DFT results

r2SCAN, with a core hole gives CuAl<sub>2</sub>Se<sub>3</sub>Br<sub>2</sub> in P-3m1, No. 164 (element: Se) a mean Se 3d5/2 BE (with core hole) of 55.01 eV and a span of 3d5/2 XPS binding energies over all selenium sites of 3.11 eV.

r2SCAN, with a core hole predicts that bismuth selenobromide in Pnma, No. 62 (element: Se) has a mean Se 3d5/2 BE (with core hole) of 52.76 eV and a span of 3d5/2 XPS binding energies over all selenium sites of 0.00 eV.

r2SCAN, with a core hole predicts that Al<sub>2</sub>GeSe<sub>3</sub>Br<sub>2</sub> in P-3m1, No. 164 (element: Se) has a mean Se 3d5/2 BE (with core hole) of 55.70 eV and a span of 3d5/2 XPS binding energies over all selenium sites of 1.65 eV.